rSCAN gives ordered BaSn0.5Ge0.5O3 [P4/mmm, no. 123] a volume of 13.1 Å³ per atom.

EAM (force field) gives Ti4Mo3 [C2/m] (+3% biaxial strain in the (100) plane) a volume of 17.4 Å³ per atom.